Calculated properties

Q: What does r2SCAN+rVV10//rev-vdW-DF2 give for the reaction CH2CH2I* → CH2CHI* + H* on Pt(111) (remark: not checked against measurements)?
A: The reaction energy for separately adsorbed reactants and products is -0.34 eV.

Task: estimate the DFT-r2SCAN result for the sulfur-fluorine pair (S$_{O}$–F$_{i}$) in alpha-quartz silica (space group P3$_2$21, no. 154) (in its lowest form at each charge) (remark: the supercell may bias an open shell's anisotropy; not checked against measurements).
Answer: lowest eigenvalue of the elastic dipole tensor in charge state 0 (positive for lattice expansion) 5.0 eV, second-largest principal component of the elastic dipole tensor for charge state 0 (positive if the defect expands the lattice) 8.3 eV and largest eigenvalue of the defect force-dipole tensor at charge 0 (positive when the defect expands the lattice) 15.2 eV

Q: What does DFT-HSE06 give for the carbon-germanium pair (C$_{Si}$–Ge$_{Si}$) in β-silicon nitride (space group P6$_3$/m, no. 176) (net spin 0 μB at charge -2 and 1 μB at charge -3, in a metastable form at charge -2) (remark: one charge is never the lowest (negative U))?
A: The triple acceptor level (2-/3-) above E$_v$ is 5.23 eV and the triple acceptor level (2-/3-) below E$_c$ is 0.54 eV.

Task: estimate the DD-r2SCAN result for the manganese-hydrogen pair (Mn$_{Ga}$–H$_{i}$) in wurtzite gallium nitride (space group P6$_3$mc, no. 186) (net spin 3 μB at charge +2 and 4 μB at charge +1) (remark: the pair isn't bound at some charges; the carrier changes its orbital on the way; such barriers missed their lab check, and real ones can be far lower).
Answer: classical activation energy for hole capture at charge +1, from the CC diagram 0.03 eV and Marcus activation energy for hole capture by the defect in charge state +1 0.03 eV